Simulation summary

Crystal	Symmetry	System	Functional	Remark	log10 Co self-diffusivity (or upper limit) in MD simulations with a universal machine-learned force field at T = 1200 K and 2% Co-site vacancy concentration [cm²/s]
MnFe2Co3	P4/mmm	element: Co, temperature: 1200, vacancies: 2	PET-OMat, by classical dynamics	an upper limit	-8.46